First-principles data

HSE06 predicts that Li2In2S3Se (space group C2) has a ⟨d_NN⟩ (Li site, 4-fold coordination) of 2.473 Å.